Computed values

| compound | system | method | remark | harmonic wavenumber (intensity-weighted mean) [cm-1] |
|---|---|---|---|---|
| α-cristobalite SiO2(101) surface with 4.9 single silanol groups per nm² | band of the Si-O stretch of OH bonded to Si (mixed with the bend of OH bonded to Si; motion of the slab's own bonds; 7 modes per cell) at the reacting site before the step O-H* + Si(nPr)(OMe)3 → O-Si(OMe)3* + C3H8, cell area 1.6 nm² | rev-vdW-DF2 | such values missed their lab check in r2SCAN+rVV10 | 896 |